First-principles data

According to rev-vdW-DF2, CH$_{2}$OH* on Rh(111) with C5H5 preadsorbed at 1.9 nm⁻² (A = 1.57 nm²) has a shortest C–Rh bond length between adsorbate and surface of 2.06 Å, a shortest O–Rh bond length between adsorbate and surface of 2.34 Å, a length of the C–H bond in the adsorbed state of 1.10 Å, a length of the C–O bond in the adsorbed state of 1.46 Å and a length of the O–H bond in the adsorbed state of 0.98 Å.